- gaseous W(CO)4(NCMe), name: (acetonitrile)tetracarbonyltungsten: ωB97M-V//ωB97X-D3(BJ) C 2p AO contribution to the excess-electron MO (optimized anion) 38 %, N 2p AO contribution to the excess-electron MO (optimized anion) 12 %, proportion of the additional electron's orbital in the relaxed negative ion not described by the free atoms' occupied shells 7 %